Computed values

| formula | system | theory | remark | result |
|---|---|---|---|---|
| gaseous VH | name: vanadium monohydride | G0W0@ωB97X-D3(BJ)//ωB97X-D3(BJ) | not checked against measurements | IE of occupied level 1, numbered from the top with degenerate levels merged 6.9 eV; IE of occupied level 2, numbered from the top with degenerate levels merged 8.1 eV; IE of occupied level 3, numbered from the top with degenerate levels merged 8.7 eV; IE of occupied level 4, numbered from the top with degenerate levels merged 9.3 eV; IE of occupied level 5, numbered from the top with degenerate levels merged 9.8 eV |
| gaseous NiCpF | name: (cyclopentadienyl)fluoronickel | G0W0@ωB97X-D3(BJ)//ωB97X-D3(BJ) | not checked against measurements | IE of occupied level 1, numbered from the top with degenerate levels merged 9.0 eV; IE of occupied level 2, numbered from the top with degenerate levels merged 10.0 eV; IE of occupied level 3, numbered from the top with degenerate levels merged 10.4 eV; IE of occupied level 4, numbered from the top with degenerate levels merged 10.4 eV; IE of occupied level 5, numbered from the top with degenerate levels merged 11.3 eV; IE of occupied level 6, numbered from the top with degenerate levels merged 11.8 eV |
| gaseous Zn(tBu) | name: (tert-butyl)zinc | G0W0@ωB97X-D3(BJ)//ωB97X-D3(BJ) | not checked against measurements | IE of occupied level 1, numbered from the top with degenerate levels merged 6.8 eV; IE of occupied level 2, numbered from the top with degenerate levels merged 8.8 eV; IE of occupied level 3, numbered from the top with degenerate levels merged 9.8 eV; IE of occupied level 4, numbered from the top with degenerate levels merged 11.9 eV; IE of occupied level 5, numbered from the top with degenerate levels merged 13.2 eV; IE of occupied level 6, numbered from the top with degenerate levels merged 13.6 eV |
| gaseous Si(GeH3)(OMe)3 | name: (germyl)trimethoxysilane | G0W0@ωB97X-D3(BJ)//ωB97X-D3(BJ) | - | IE of occupied level 1, numbered from the top with degenerate levels merged 10.0 eV; IE of occupied level 2, numbered from the top with degenerate levels merged 11.1 eV; IE of occupied level 3, numbered from the top with degenerate levels merged 11.6 eV; IE of occupied level 4, numbered from the top with degenerate levels merged 11.9 eV; IE of occupied level 5, numbered from the top with degenerate levels merged 12.1 eV; IE of occupied level 6, numbered from the top with degenerate levels merged 12.4 eV |
| gaseous GeCl2(NEtMe) | name: dichloro(ethylmethylamido)germanium | G0W0@ωB97X-D3(BJ)//ωB97X-D3(BJ) | not checked against measurements | IE of occupied level 1, numbered from the top with degenerate levels merged 8.4 eV; IE of occupied level 2, numbered from the top with degenerate levels merged 9.2 eV; IE of occupied level 3, numbered from the top with degenerate levels merged 10.1 eV; IE of occupied level 4, numbered from the top with degenerate levels merged 11.4 eV; IE of occupied level 5, numbered from the top with degenerate levels merged 11.7 eV; IE of occupied level 6, numbered from the top with degenerate levels merged 11.8 eV |
| gaseous Si(iPr)F2 | name: difluoro(isopropyl)silicon | G0W0@ωB97X-D3(BJ)//ωB97X-D3(BJ) | not checked against measurements | IE of occupied level 1, numbered from the top with degenerate levels merged 8.9 eV; IE of occupied level 2, numbered from the top with degenerate levels merged 11.5 eV; IE of occupied level 3, numbered from the top with degenerate levels merged 12.1 eV; IE of occupied level 4, numbered from the top with degenerate levels merged 12.8 eV; IE of occupied level 5, numbered from the top with degenerate levels merged 14.2 eV; IE of occupied level 6, numbered from the top with degenerate levels merged 14.6 eV |
| gaseous AlMe(Me-amd) | name: (N,N'-dimethylacetamidinato)(methyl)aluminium | G0W0@ωB97X-D3(BJ)//ωB97X-D3(BJ) | not checked against measurements | IE of occupied level 1, numbered from the top with degenerate levels merged 6.3 eV; IE of occupied level 2, numbered from the top with degenerate levels merged 8.4 eV; IE of occupied level 3, numbered from the top with degenerate levels merged 9.6 eV; IE of occupied level 4, numbered from the top with degenerate levels merged 9.9 eV; IE of occupied level 5, numbered from the top with degenerate levels merged 11.6 eV; IE of occupied level 6, numbered from the top with degenerate levels merged 12.1 eV |
| gaseous TeCl(SH) | name: chloro(sulfanyl)tellurium | G0W0@ωB97X-D3(BJ)//ωB97X-D3(BJ) | - | IE of occupied level 1, numbered from the top with degenerate levels merged 8.7 eV |
| gaseous Sb(CF3) | name: (trifluoromethyl)antimony | G0W0@ωB97X-D3(BJ)//ωB97X-D3(BJ) | not checked against measurements | IE of occupied level 1, numbered from the top with degenerate levels merged 9.3 eV; IE of occupied level 2, numbered from the top with degenerate levels merged 11.0 eV; IE of occupied level 3, numbered from the top with degenerate levels merged 11.4 eV; IE of occupied level 4, numbered from the top with degenerate levels merged 15.0 eV; IE of occupied level 5, numbered from the top with degenerate levels merged 15.6 eV; IE of occupied level 6, numbered from the top with degenerate levels merged 15.6 eV |
| gaseous CoCp(PH3) | name: (cyclopentadienyl)(phosphine)cobalt | G0W0@ωB97X-D3(BJ)//ωB97X-D3(BJ) | not checked against measurements | IE of occupied level 1, numbered from the top with degenerate levels merged 6.6 eV; IE of occupied level 2, numbered from the top with degenerate levels merged 6.9 eV; IE of occupied level 3, numbered from the top with degenerate levels merged 7.0 eV; IE of occupied level 4, numbered from the top with degenerate levels merged 7.2 eV; IE of occupied level 5, numbered from the top with degenerate levels merged 7.4 eV; IE of occupied level 6, numbered from the top with degenerate levels merged 8.2 eV |
| gaseous GaPhCl2 | name: dichloro(phenyl)gallium | G0W0@ωB97X-D3(BJ)//ωB97X-D3(BJ) | - | IE of occupied level 1, numbered from the top with degenerate levels merged 9.7 eV |
| gaseous SnCl3(NHtBu) | name: (tert-butylamido)trichlorotin | G0W0@ωB97X-D3(BJ)//ωB97X-D3(BJ) | - | IE of occupied level 1, numbered from the top with degenerate levels merged 9.7 eV |
| gaseous Ir(EtCp)(cod) | name: (1,5-cyclooctadiene)(ethylcyclopentadienyl)iridium | G0W0@ωB97X-D3(BJ)//ωB97X-D3(BJ) | not checked against measurements | IE of occupied level 1, numbered from the top with degenerate levels merged 7.1 eV; IE of occupied level 2, numbered from the top with degenerate levels merged 7.5 eV; IE of occupied level 3, numbered from the top with degenerate levels merged 7.8 eV; IE of occupied level 4, numbered from the top with degenerate levels merged 8.6 eV; IE of occupied level 5, numbered from the top with degenerate levels merged 8.6 eV; IE of occupied level 6, numbered from the top with degenerate levels merged 9.5 eV |
| gaseous AlMe3(NHMe2) | name: (dimethylamine)trimethylaluminium | G0W0@ωB97X-D3(BJ)//ωB97X-D3(BJ) | - | IE of occupied level 1, numbered from the top with degenerate levels merged 9.2 eV |
| gaseous LaF | name: lanthanum monofluoride | G0W0@ωB97X-D3(BJ)//ωB97X-D3(BJ) | not checked against measurements; spin-contaminated | IE of occupied level 1, numbered from the top with degenerate levels merged 5.8 eV; IE of occupied level 2, numbered from the top with degenerate levels merged 13.8 eV; IE of occupied level 3, numbered from the top with degenerate levels merged 26.3 eV; IE of occupied level 4, numbered from the top with degenerate levels merged 26.8 eV; IE of occupied level 5, numbered from the top with degenerate levels merged 34.9 eV |
| gaseous ZnEtPh | name: ethyl(phenyl)zinc | G0W0@ωB97X-D3(BJ)//ωB97X-D3(BJ) | - | IE of occupied level 1, numbered from the top with degenerate levels merged 9.0 eV |
| gaseous Sn(allyl)2 | name: bis(allyl)tin | G0W0@ωB97X-D3(BJ)//ωB97X-D3(BJ) | - | IE of occupied level 1, numbered from the top with degenerate levels merged 7.8 eV |
| gaseous AuS | name: gold monosulfide | G0W0@ωB97X-D3(BJ)//ωB97X-D3(BJ) | not checked against measurements | IE of occupied level 1, numbered from the top with degenerate levels merged 8.8 eV; IE of occupied level 2, numbered from the top with degenerate levels merged 9.2 eV; IE of occupied level 3, numbered from the top with degenerate levels merged 10.1 eV; IE of occupied level 4, numbered from the top with degenerate levels merged 10.2 eV; IE of occupied level 5, numbered from the top with degenerate levels merged 11.8 eV; IE of occupied level 6, numbered from the top with degenerate levels merged 12.3 eV |
| gaseous MoFCl3 | name: trichlorofluoromolybdenum | G0W0@ωB97X-D3(BJ)//ωB97X-D3(BJ) | not checked against measurements | IE of occupied level 1, numbered from the top with degenerate levels merged 9.4 eV; IE of occupied level 2, numbered from the top with degenerate levels merged 11.9 eV; IE of occupied level 3, numbered from the top with degenerate levels merged 12.2 eV; IE of occupied level 4, numbered from the top with degenerate levels merged 12.5 eV; IE of occupied level 5, numbered from the top with degenerate levels merged 13.1 eV; IE of occupied level 6, numbered from the top with degenerate levels merged 13.7 eV |
| gaseous NiCl2 | name: nickel dichloride | G0W0@ωB97X-D3(BJ)//ωB97X-D3(BJ) | not checked against measurements | IE of occupied level 1, numbered from the top with degenerate levels merged 11.8 eV; IE of occupied level 2, numbered from the top with degenerate levels merged 12.1 eV; IE of occupied level 3, numbered from the top with degenerate levels merged 12.1 eV; IE of occupied level 4, numbered from the top with degenerate levels merged 12.1 eV; IE of occupied level 5, numbered from the top with degenerate levels merged 12.5 eV; IE of occupied level 6, numbered from the top with degenerate levels merged 12.8 eV |
| gaseous Mo(NtBu)2 | name: bis(tert-butylimido)molybdenum | G0W0@ωB97X-D3(BJ)//ωB97X-D3(BJ) | not checked against measurements; a ground state's spin is unsure | IE of occupied level 1, numbered from the top with degenerate levels merged 6.5 eV; IE of occupied level 2, numbered from the top with degenerate levels merged 7.5 eV; IE of occupied level 3, numbered from the top with degenerate levels merged 8.8 eV; IE of occupied level 4, numbered from the top with degenerate levels merged 9.4 eV; IE of occupied level 5, numbered from the top with degenerate levels merged 9.5 eV; IE of occupied level 6, numbered from the top with degenerate levels merged 9.6 eV |
| gaseous SeH(NCO) | name: hydrido(isocyanato)selenium | G0W0@ωB97X-D3(BJ)//ωB97X-D3(BJ) | - | IE of occupied level 1, numbered from the top with degenerate levels merged 9.3 eV; IE of occupied level 2, numbered from the top with degenerate levels merged 11.5 eV; IE of occupied level 3, numbered from the top with degenerate levels merged 12.4 eV; IE of occupied level 4, numbered from the top with degenerate levels merged 14.3 eV; IE of occupied level 5, numbered from the top with degenerate levels merged 16.1 eV; IE of occupied level 6, numbered from the top with degenerate levels merged 16.2 eV |
| gaseous RhF2(NH2) | name: amidodifluororhodium | G0W0@ωB97X-D3(BJ)//ωB97X-D3(BJ) | not checked against measurements; a ground state's spin is unsure | IE of occupied level 1, numbered from the top with degenerate levels merged 10.2 eV; IE of occupied level 2, numbered from the top with degenerate levels merged 10.2 eV; IE of occupied level 3, numbered from the top with degenerate levels merged 10.7 eV; IE of occupied level 4, numbered from the top with degenerate levels merged 10.8 eV; IE of occupied level 5, numbered from the top with degenerate levels merged 10.9 eV; IE of occupied level 6, numbered from the top with degenerate levels merged 11.1 eV |
| gaseous Sn(vinyl) | name: vinyltin | G0W0@ωB97X-D3(BJ)//ωB97X-D3(BJ) | not checked against measurements | IE of occupied level 1, numbered from the top with degenerate levels merged 6.7 eV; IE of occupied level 2, numbered from the top with degenerate levels merged 9.0 eV; IE of occupied level 3, numbered from the top with degenerate levels merged 9.3 eV; IE of occupied level 4, numbered from the top with degenerate levels merged 10.4 eV; IE of occupied level 5, numbered from the top with degenerate levels merged 13.0 eV; IE of occupied level 6, numbered from the top with degenerate levels merged 13.4 eV |
| gaseous MoCp2Br2 | name: dibromobis(cyclopentadienyl)molybdenum | G0W0@ωB97X-D3(BJ)//ωB97X-D3(BJ) | not checked against measurements | IE of occupied level 1, numbered from the top with degenerate levels merged 6.9 eV; IE of occupied level 2, numbered from the top with degenerate levels merged 8.2 eV; IE of occupied level 3, numbered from the top with degenerate levels merged 8.4 eV; IE of occupied level 4, numbered from the top with degenerate levels merged 8.6 eV; IE of occupied level 5, numbered from the top with degenerate levels merged 9.7 eV; IE of occupied level 6, numbered from the top with degenerate levels merged 10.0 eV |
| gaseous TiF(OH)3 | name: fluorotrihydroxotitanium | G0W0@ωB97X-D3(BJ)//ωB97X-D3(BJ) | not checked against measurements | IE of occupied level 1, numbered from the top with degenerate levels merged 12.3 eV; IE of occupied level 2, numbered from the top with degenerate levels merged 12.7 eV; IE of occupied level 3, numbered from the top with degenerate levels merged 13.1 eV; IE of occupied level 4, numbered from the top with degenerate levels merged 14.6 eV; IE of occupied level 5, numbered from the top with degenerate levels merged 15.1 eV; IE of occupied level 6, numbered from the top with degenerate levels merged 17.2 eV |
| gaseous Mo(NtBu)H2 | name: (tert-butylimido)dihydridomolybdenum | G0W0@ωB97X-D3(BJ)//ωB97X-D3(BJ) | not checked against measurements | IE of occupied level 1, numbered from the top with degenerate levels merged 8.4 eV; IE of occupied level 2, numbered from the top with degenerate levels merged 8.7 eV; IE of occupied level 3, numbered from the top with degenerate levels merged 9.2 eV; IE of occupied level 4, numbered from the top with degenerate levels merged 10.7 eV; IE of occupied level 5, numbered from the top with degenerate levels merged 11.0 eV; IE of occupied level 6, numbered from the top with degenerate levels merged 11.2 eV |
| gaseous NbF4 | name: niobium tetrafluoride | G0W0@ωB97X-D3(BJ)//ωB97X-D3(BJ) | not checked against measurements | IE of occupied level 1, numbered from the top with degenerate levels merged 8.9 eV; IE of occupied level 2, numbered from the top with degenerate levels merged 15.4 eV; IE of occupied level 3, numbered from the top with degenerate levels merged 15.7 eV; IE of occupied level 4, numbered from the top with degenerate levels merged 16.1 eV; IE of occupied level 5, numbered from the top with degenerate levels merged 16.8 eV; IE of occupied level 6, numbered from the top with degenerate levels merged 17.5 eV |
| gaseous AsOF3 | name: trifluorooxoarsenic | G0W0@ωB97X-D3(BJ)//ωB97X-D3(BJ) | - | IE of occupied level 1, numbered from the top with degenerate levels merged 13.2 eV; IE of occupied level 2, numbered from the top with degenerate levels merged 15.4 eV; IE of occupied level 3, numbered from the top with degenerate levels merged 16.9 eV; IE of occupied level 4, numbered from the top with degenerate levels merged 17.7 eV; IE of occupied level 5, numbered from the top with degenerate levels merged 18.5 eV; IE of occupied level 6, numbered from the top with degenerate levels merged 19.6 eV |
| gaseous GaMePh | name: methyl(phenyl)gallium | G0W0@ωB97X-D3(BJ)//ωB97X-D3(BJ) | not checked against measurements | IE of occupied level 1, numbered from the top with degenerate levels merged 7.2 eV; IE of occupied level 2, numbered from the top with degenerate levels merged 9.2 eV; IE of occupied level 3, numbered from the top with degenerate levels merged 9.5 eV; IE of occupied level 4, numbered from the top with degenerate levels merged 10.0 eV; IE of occupied level 5, numbered from the top with degenerate levels merged 12.1 eV; IE of occupied level 6, numbered from the top with degenerate levels merged 12.3 eV |
| gaseous SiF3(NMe2) | name: (dimethylamino)trifluorosilane | G0W0@ωB97X-D3(BJ)//ωB97X-D3(BJ) | - | IE of occupied level 1, numbered from the top with degenerate levels merged 9.9 eV; IE of occupied level 2, numbered from the top with degenerate levels merged 13.6 eV; IE of occupied level 3, numbered from the top with degenerate levels merged 13.9 eV; IE of occupied level 4, numbered from the top with degenerate levels merged 14.6 eV; IE of occupied level 5, numbered from the top with degenerate levels merged 15.4 eV; IE of occupied level 6, numbered from the top with degenerate levels merged 15.6 eV |
| gaseous Mo(CO)4(CNMe) | name: tetracarbonyl(methyl isocyanide)molybdenum | G0W0@ωB97X-D3(BJ)//ωB97X-D3(BJ) | not checked against measurements | IE of occupied level 1, numbered from the top with degenerate levels merged 7.4 eV; IE of occupied level 2, numbered from the top with degenerate levels merged 7.5 eV; IE of occupied level 3, numbered from the top with degenerate levels merged 12.9 eV; IE of occupied level 4, numbered from the top with degenerate levels merged 13.0 eV; IE of occupied level 5, numbered from the top with degenerate levels merged 13.4 eV; IE of occupied level 6, numbered from the top with degenerate levels merged 13.8 eV |